{"compound": "orthorhombic RbKS", "space_group": "Pnma", "method": "r²SCAN+SOC", "valence spin splitting [meV]": 0.00, "valence spin splitting coefficient α [eV Å]": 0.00, "conduction spin splitting [meV]": 0.00, "conduction spin splitting coefficient α [eV Å]": 0.00}
{"compound": "Tl4InI5", "space_group": "I4/m", "method": "r²SCAN+SOC", "valence spin splitting [meV]": 0.00, "valence spin splitting coefficient α [eV Å]": 0.00, "conduction spin splitting [meV]": 0.00, "conduction spin splitting coefficient α [eV Å]": 0.00}
{"compound": "orthorhombic BaH2TeO2F4", "space_group": "Pmn21", "method": "r²SCAN+SOC", "valence spin splitting [meV]": 10, "conduction spin splitting [meV]": 83, "conduction spin splitting coefficient α [eV Å]": 0.36}
{"compound": "Rb10Se4S", "space_group": "I4/m", "method": "r²SCAN+SOC", "valence spin splitting [meV]": 0.00, "valence spin splitting coefficient α [eV Å]": 0.00, "conduction spin splitting [meV]": 0.00, "conduction spin splitting coefficient α [eV Å]": 0.00}
{"compound": "trigonal WMoSe2S2", "space_group": "P3m1", "method": "r²SCAN+SOC", "valence spin splitting [meV]": 440, "conduction spin splitting [meV]": 3}
{"compound": "monoclinic SrInF5", "space_group": "C2/c", "method": "r²SCAN+SOC", "valence spin splitting [meV]": 0.00, "valence spin splitting coefficient α [eV Å]": 0.00, "conduction spin splitting [meV]": 0.00, "conduction spin splitting coefficient α [eV Å]": 0.00}
{"compound": "monoclinic C8H12MgN2O8", "space_group": "P21/c", "method": "r²SCAN+SOC", "valence spin splitting [meV]": 0.00, "valence spin splitting coefficient α [eV Å]": 0.00, "conduction spin splitting [meV]": 0.00, "conduction spin splitting coefficient α [eV Å]": 0.00}
{"compound": "AgBiF4", "space_group": "I41md", "method": "r²SCAN+SOC", "valence spin splitting [meV]": 20, "conduction spin splitting [meV]": 830}
{"compound": "tetradymite-type Bi2Te2Se", "space_group": "R-3m", "method": "r²SCAN+SOC", "valence spin splitting [meV]": 0.00, "valence spin splitting coefficient α [eV Å]": 0.00, "conduction spin splitting [meV]": 0.00, "conduction spin splitting coefficient α [eV Å]": 0.00}
{"compound": "triclinic C12H15F3N4O2Sn", "space_group": "P-1", "method": "r²SCAN+SOC", "valence spin splitting [meV]": 0.00, "valence spin splitting coefficient α [eV Å]": 0.00, "conduction spin splitting [meV]": 0.00, "conduction spin splitting coefficient α [eV Å]": 0.00}
{"compound": "C15H10O2", "space_group": "P-1", "method": "r²SCAN+SOC", "valence spin splitting [meV]": 0.00, "valence spin splitting coefficient α [eV Å]": 0.00, "conduction spin splitting [meV]": 0.00, "conduction spin splitting coefficient α [eV Å]": 0.00}
{"compound": "monoclinic C4H7NO4", "space_group": "C2/c", "method": "r²SCAN+SOC", "valence spin splitting [meV]": 0.00, "valence spin splitting coefficient α [eV Å]": 0.00, "conduction spin splitting [meV]": 0.00, "conduction spin splitting coefficient α [eV Å]": 0.00}
{"compound": "trigonal Sr3(SH)4S", "space_group": "P-3m1", "method": "r²SCAN+SOC", "valence spin splitting [meV]": 0.00, "valence spin splitting coefficient α [eV Å]": 0.00, "conduction spin splitting [meV]": 0.00, "conduction spin splitting coefficient α [eV Å]": 0.00}
{"compound": "rhombohedral K3Sc3TiS8", "space_group": "R-3m", "method": "r²SCAN+SOC", "valence spin splitting [meV]": 0.00, "valence spin splitting coefficient α [eV Å]": 0.00, "conduction spin splitting [meV]": 0.00, "conduction spin splitting coefficient α [eV Å]": 0.00}
{"compound": "orthorhombic CsRbAgBi", "space_group": "Ama2", "method": "r²SCAN+SOC", "valence spin splitting [meV]": 45, "conduction spin splitting [meV]": 5, "conduction spin splitting coefficient α [eV Å]": 0.35}
{"compound": "orthorhombic CaAuScTe3", "space_group": "Cmcm", "method": "r²SCAN+SOC", "valence spin splitting [meV]": 0.00, "valence spin splitting coefficient α [eV Å]": 0.00, "conduction spin splitting [meV]": 0.00, "conduction spin splitting coefficient α [eV Å]": 0.00}